## TiNbSi in Ima2
DFT-r2SCAN results
average nearest-neighbor distance around Nb (CN = 15): 3.003 Å